Simulation summary

Formula & Case & Functional & Remark & Result \\
\hline
amorphous InGaZnO4 (cooled at 3 K/ps) & O atom (bonded to 2 In and 1 Ga at 1.84 to 2.17 Å), defect-free, quenched sample 1 & r²SCAN & such values missed their lab check; a learned potential made the glass & ¹⁷O QCC (C_Q) 5.22 MHz; EFG asymmetry parameter η 0.57 \\
amorphous 1:3:2 indium-gallium-zinc oxide & O atom (bonded to 2 Ga and 2 Zn; to 2 Ga and 1 Zn without the defect; 3.08 Å from the defect) at an O vacancy (charge +2; the missing O was bonded to 1 In and 2 Ga; nearest metals Ga at 2.2 Å, In at 2.6 Å, Ga at 3.0 Å, Zn at 3.4 Å and In at 3.5 Å) & r²SCAN & such values missed their lab check; a learned potential made the glass; includes a lasting rearrangement of the glass & ¹⁷O QCC (C_Q) 4.50 MHz; EFG asymmetry parameter η 0.84 \\
non-crystalline In-Ga oxide of metal composition In:Ga = 1:1 & O atom (bonded to 2 In and 1 Ga; 2.50 Å from the defect) at an O vacancy holding one H (charge -1; as H on metal; the missing O was bonded to 4 In; nearest metals In at 2.1 Å, In at 2.3 Å, In at 2.3 Å, In at 2.6 Å and Ga at 3.1 Å) & LAK on r2SCAN geometries & such values missed their lab check; a learned potential made the glass; it may ionize in a larger cell; metals trap two of the electrons, and in HSE06 such forms are almost never as stable as charge +1 & ¹⁷O QCC (C_Q) 4.25 MHz \\
amorphous 2:2:1 indium-gallium-zinc oxide & O atom (bonded to 3 In and 1 Zn; 2.64 Å from the defect) at interstitial H (charge -1; as H on metal; nearest metals Zn at 1.6 Å, In at 2.1 Å, Ga at 2.7 Å, In at 2.8 Å and In at 3.3 Å) & LAK on r2SCAN geometries & such values missed their lab check; a learned potential made the glass; usually not the lowest form at this charge; includes a lasting rearrangement of the glass & ¹⁷O QCC (C_Q) -2.33 MHz \\
amorphous 1:1:2 indium-gallium-zinc oxide & O atom (bonded to 2 Ga and 1 Zn at 1.85 to 2.04 Å), defect-free, quenched sample 6 & LAK on r2SCAN geometries & such values missed their lab check; a learned potential made the glass & ¹⁷O QCC (C_Q) 5.49 MHz \\
amorphous In-Ga-Zn oxide (In:Ga:Zn = 2:1:1) & O atom (bonded to 2 In and 2 Zn; 3.18 Å from the defect) at an O vacancy holding two H (charge 0; as two H on metals; the missing O was bonded to 2 In and 2 Zn; nearest metals Zn at 2.0 Å, In at 2.1 Å, In at 2.2 Å, Zn at 2.5 Å and Zn at 3.4 Å) & LAK on r2SCAN geometries & such values missed their lab check; a learned potential made the glass & ¹⁷O QCC (C_Q) -3.48 MHz \\
a-Ga₂O₃ & O atom (bonded to 3 Ga; 2.77 Å from the defect) at an O vacancy (charge 0; the missing O was bonded to 3 Ga; nearest metals Ga at 1.4 Å, Ga at 1.6 Å, Ga at 2.1 Å, Ga at 3.0 Å and Ga at 3.4 Å) & HSE06 on r2SCAN geometries & such values missed their lab check; a learned potential made the glass & ¹⁷O QCC (C_Q) 6.80 MHz \\
non-crystalline In-Zn oxide of metal composition In:Zn = 1:5 & O atom (bonded to 1 In and 3 Zn; 3.85 Å from the defect) at an O vacancy holding one H (charge +1; as H on metal; the missing O was bonded to 4 Zn; nearest metals Zn at 1.8 Å, Zn at 1.8 Å, Zn at 2.4 Å, Zn at 2.9 Å and Zn at 3.1 Å) & LAK on r2SCAN geometries & such values missed their lab check; a learned potential made the glass & ¹⁷O QCC (C_Q) 1.92 MHz \\
non-crystalline In-Zn oxide of metal composition In:Zn = 1:3 & O atom (bonded to 1 In and 3 Zn; 3.33 Å from the defect) at an O vacancy holding one H (charge +1; as H on metal; the missing O was bonded to 4 Zn; nearest metals Zn at 1.7 Å, Zn at 2.0 Å, Zn at 2.4 Å, Zn at 2.6 Å and Zn at 3.4 Å) & HSE06 on r2SCAN geometries & such values missed their lab check; a learned potential made the glass; includes a lasting rearrangement of the glass & ¹⁷O QCC (C_Q) 2.77 MHz \\
non-crystalline In-Zn oxide of metal composition In:Zn = 1:1 & O atom (neighbours In at 2.09 Å (which has 4 O), In at 2.12 Å (5 O), In at 2.19 Å (6 O), Zn at 2.30 Å (5 O); 2.5 Å from the defect) at interstitial H (charge -1; as H on metal; nearest metals In at 2.0 Å, In at 2.0 Å, Zn at 2.8 Å, In at 2.9 Å and In at 3.8 Å) & LAK on r2SCAN geometries & such values missed their lab check; a learned potential made the glass; usually not the lowest form at this charge & ¹⁷O QCC (C_Q) 3.11 MHz; EFG asymmetry parameter η 0.22 \\
amorphous In-Ga oxide (In:Ga = 3:1) & O atom (bonded to 4 In at 2.06 to 2.54 Å), defect-free, quenched sample 3 & r²SCAN & such values missed their lab check; a learned potential made the glass & ¹⁷O QCC (C_Q) 1.88 MHz; EFG asymmetry parameter η 0.22 \\
non-crystalline In-Ga oxide of metal composition In:Ga = 2:1 & O atom (bonded to 3 In and 1 Ga at 1.94 to 2.24 Å), defect-free, quenched sample 2 & r2SCAN with semicore states & such values missed their lab check; a learned potential made the glass & ¹⁷O QCC (C_Q) 2.40 MHz \\
amorphous 2:1:3 indium-gallium-zinc oxide & O atom (bonded to 1 In, 1 Ga and 1 Zn; 2.91 Å from the defect) at an O vacancy (charge 0; the missing O was bonded to 2 In, 1 Ga and 1 Zn; nearest metals In at 1.9 Å, In at 2.2 Å, Ga at 2.4 Å, Zn at 3.0 Å and Zn at 3.4 Å) & HSE06 on r2SCAN geometries & such values missed their lab check; a learned potential made the glass; includes a lasting rearrangement of the glass & ¹⁷O QCC (C_Q) -2.07 MHz \\
non-crystalline Ga-Zn oxide of metal composition Ga:Zn = 5:1 & O atom (bonded to 2 Ga and 1 Zn; 3.07 Å from the defect) at an O vacancy holding one H (charge +1; as H on metal; the missing O was bonded to 3 Ga; nearest metals Ga at 2.0 Å, Ga at 2.4 Å, Ga at 2.5 Å, Ga at 3.1 Å and Zn at 3.5 Å) & r²SCAN & such values missed their lab check; a learned potential made the glass & ¹⁷O QCC (C_Q) 5.61 MHz; EFG asymmetry parameter η 0.22 \\
amorphous In2O3 & O atom (neighbours In at 2.08 Å (which has 5 O), In at 2.09 Å (6 O), In at 2.21 Å (5 O); 3.61 Å from the defect) at an O vacancy (charge 0; the missing O was bonded to 3 In; nearest metals In at 1.9 Å, In at 2.4 Å, In at 3.1 Å, In at 3.7 Å and In at 3.8 Å) & HSE06 on r2SCAN geometries & such values missed their lab check; a learned potential made the glass; the structure isn't a minimum in HSE06; it may ionize in a larger cell; includes a lasting rearrangement of the glass & ¹⁷O QCC (C_Q) 4.86 MHz; EFG asymmetry parameter η 0.37 \\
amorphous 10:1:1 indium-gallium-zinc oxide & O atom (bonded to 4 In; 3.29 Å from the defect) at an O vacancy (charge 0; the missing O was bonded to 3 In; nearest metals In at 1.5 Å, In at 1.9 Å, In at 2.6 Å, In at 3.0 Å and In at 3.5 Å) & HSE06 on r2SCAN geometries & such values missed their lab check; a learned potential made the glass & ¹⁷O QCC (C_Q) -1.92 MHz \\
non-crystalline Ga-Zn oxide of metal composition Ga:Zn = 1:2 & O atom (bonded to 1 Ga and 3 Zn; 3.25 Å from the defect) at interstitial H (charge -1; as a hydroxyl; nearest metals Ga at 2.4 Å, Zn at 2.5 Å, Zn at 2.5 Å, Zn at 2.6 Å and Zn at 3.0 Å) & LAK on r2SCAN geometries & such values missed their lab check; a learned potential made the glass; it may ionize in a larger cell; metals trap two of the electrons, and in HSE06 such forms are almost never as stable as charge +1 & ¹⁷O QCC (C_Q) 1.76 MHz \\
amorphous 3:1:2 indium-gallium-zinc oxide & O atom (bonded to 1 In, 1 Ga and 1 Zn; 3.79 Å from the defect) at an O vacancy holding one H (charge +1; as H on metal; the missing O was bonded to 1 In and 3 Zn; nearest metals Zn at 2.0 Å, In at 2.1 Å, Zn at 2.4 Å, Zn at 2.5 Å and Zn at 3.4 Å) & HSE06 on r2SCAN geometries & such values missed their lab check; a learned potential made the glass & ¹⁷O QCC (C_Q) 4.90 MHz \\
amorphous 3:2:1 indium-gallium-zinc oxide & O atom (neighbours Ga at 1.81 Å (which has 4 O), In at 2.14 Å (6 O), In at 2.16 Å (4 O); 2.74 Å from the defect) at an O vacancy holding two H (charge 0; as two H on metals; the missing O was bonded to 2 In, 1 Ga and 1 Zn; nearest metals Zn at 1.9 Å, Ga at 2.1 Å, In at 2.5 Å, In at 3.1 Å and In at 3.6 Å) & HSE06 on r2SCAN geometries & such values missed their lab check; a learned potential made the glass & ¹⁷O QCC (C_Q) 4.99 MHz; EFG asymmetry parameter η 0.38 \\
non-crystalline In-Zn oxide of metal composition In:Zn = 5:1 & O atom (of a hydroxyl; neighbours In at 2.26 Å (which has 6 O), In at 2.32 Å (5 O), In at 2.41 Å (6 O); H at 0.990 Å; 0.99 Å from the defect) at interstitial H (charge +1; as a hydroxyl; nearest metals In at 2.6 Å, In at 2.7 Å, In at 2.9 Å, In at 3.0 Å and In at 3.2 Å) & HSE06 on r2SCAN geometries & such values missed their lab check; a learned potential made the glass; the sign means little, as η is near 1 & ¹⁷O QCC (C_Q) -4.69 MHz; EFG asymmetry parameter η 0.97 \\
amorphous In-Ga-Zn oxide (In:Ga:Zn = 2:1:2) & O atom (bonded to 1 In, 1 Ga and 2 Zn at 1.85 to 2.19 Å), defect-free, quenched sample 4 & LAK on r2SCAN geometries & such values missed their lab check; a learned potential made the glass & ¹⁷O QCC (C_Q) 2.67 MHz \\
amorphous 4:2:3 indium-gallium-zinc oxide & O atom (bonded to 1 In and 2 Ga; 3.59 Å from the defect) at an O vacancy (charge 0; the missing O was bonded to 3 In; nearest metals In at 1.6 Å, In at 2.0 Å, In at 2.2 Å, Ga at 3.0 Å and Zn at 3.2 Å) & HSE06 on r2SCAN geometries & such values missed their lab check; a learned potential made the glass & ¹⁷O QCC (C_Q) 5.38 MHz \\
non-crystalline Ga-Zn oxide of metal composition Ga:Zn = 2:1 & O atom (bonded to 3 Ga at 1.89 to 1.96 Å), defect-free, quenched sample 2 & r2SCAN with semicore states & such values missed their lab check; a learned potential made the glass & ¹⁷O QCC (C_Q) 4.36 MHz \\
amorphous 1:1:4 indium-gallium-zinc oxide & O atom (bonded to 1 In, 1 Ga and 2 Zn at 1.90 to 2.26 Å), defect-free, quenched sample 2 & LAK on r2SCAN geometries & such values missed their lab check; a learned potential made the glass & ¹⁷O QCC (C_Q) -3.27 MHz \\